Computed values

optB88-vdW gives TaMoN2 in P6_3/mmc, no. 194 a ΔE_f of -0.84 eV/atom.
PBE predicts that BaSnZr2O6 in Amm2, no. 38 has a ΔE_f of -2.87 eV/atom.
vdW-DF2 predicts that PdAg3Sn4 in P2/m has a ΔE_f of 0.00 eV/atom.
rev-vdW-DF2 predicts that Tl2Ga2SeTe3 in Fmm2, no. 42 (remark: doubtful: it includes the strain energy of another functional's geometry) has a ΔE_f of -0.39 eV/atom.
PBE gives SmCrB4 in Pbam, no. 55 a ΔE_f of -0.59 eV/atom.
optB86b-vdW gives Mn3Co3GaSn in P4mm, no. 99 a ΔE_f of 0.03 eV/atom.
r²SCAN gives Fe2SeTe in C222 (remark: doubtful: it includes the strain energy of another functional's geometry) a ΔE_f of -0.01 eV/atom.
LDA predicts that GaAlN2 in Cm, no. 8 (remark: doubtful: it includes the strain energy of another functional's geometry) has a ΔE_f of -1.20 eV/atom.
MACE-MPA-0 (machine-learned potential) predicts that Mo10Ge3Si3 in Fmm2, no. 42 has a ΔE_f of -0.28 eV/atom.
PBEsol gives K2AuBiI6 in Fm-3m, no. 225 a ΔE_f of -0.87 eV/atom.
LAK gives AgLiCu2Te2 in P-3m1 (remark: doubtful: it includes the strain energy of another functional's geometry) a ΔE_f of -0.22 eV/atom.
PBE predicts that AuNiO2 in P6_3/mmc, no. 194 has a ΔE_f of -0.60 eV/atom.
PBE predicts that Ca2ScVO6 in P2_1/c, no. 14 has a ΔE_f of -2.91 eV/atom.
PET-OMat-S (machine-learned potential) gives Pb4SnS3Se2 in I4mm, no. 107 a ΔE_f of -0.53 eV/atom.
LDA gives MgZnSe2 in Fd-3m a ΔE_f of -0.78 eV/atom.
r²SCAN predicts that Al2AsSb in P-4m2, no. 115 has a ΔE_f of -0.41 eV/atom.